DFT results

Ba₃Cu₄Si₂ in #12 by r²SCAN → formation enthalpy -0.2 eV per atom
Sc₅IrAl₄ in #123 by r²SCAN → V/N 19 Å^3/atom
Mg₂TiNbN₄ in #10 by r²SCAN → average Mg Bader charge 1.72 e, average Ti Bader charge 1.99 e, average Nb Bader charge 2.25 e, average N Bader charge -1.92 e
Ba₄ScRu₃O₁₂ in #166 by r²SCAN → B/G 2.61, longitudinal elastic wave velocity (v_l) 5.38 km/s, transverse wave speed c_T 2.71 km/s, Debye sound velocity v_D 3.04 km/s, Θ_D 376 K, minimum lattice thermal conductivity κ_min 1.0 W m-1 K-1